crystal & case & functional & remark & NQCC C_Q for ¹⁷O [MHz] \\
\hline
amorphous indium-gallium oxide (1:5 In:Ga) & O atom (bonded to 3 Ga at 1.86 to 2.09 Å), pristine, quenched model 3 & r2SCAN with semicore states & such values missed their lab check; a learned potential made the glass & 3.69 \\
amorphous In-Zn oxide (In:Zn = 1:3) & O atom (bonded to 3 In and 1 Zn at 2.05 to 2.23 Å), defect-free, quenched sample 6 & r2SCAN with semicore states & such values missed their lab check; a learned potential made the glass & 3.62 \\